ScV2Os (space group Fm-3m) was studied in r2SCAN, where its total magnetic moment per atom equals 0.73 μB per atom.

Within r2SCAN, the Ta-Ni-Ga compound Ta5NiGa2 (space group I4/mcm) is found to have a total magnetic moment per atom of 0.00 μB per atom.

Within r2SCAN, barium magnesium oxide (Ba3MgO4) (space group Cmc2_1) is found to have a total magnetic moment per atom of 0.00 μB per atom.

NaCuMnS2 (space group P2/m) was studied in r2SCAN, where its total magnetic moment per atom equals 0.00 μB per atom.